Calculated properties

| compound | space group | method | result |
|---|---|---|---|
| W2SeS3 | P-6m2 | HSE06 hybrid DFT | calculated minimum direct energy gap 1.42 eV |
| Li3SeF | Pm-3m | HSE06 hybrid DFT | calculated minimum direct energy gap 5.13 eV; crystallographic density D_x 3.18 g/cc; energy above the lowest-energy combination of other phases 59 meV atom⁻¹ |